Ca4Co2O7 [Cmce] by PBE+U => energy of formation -2.49 eV/atom
N2 Sc1 Y1 [P4/mmm, #123] by DFT (r2SCAN) (remark: doubtful) => mean electron mass 0.23 m_e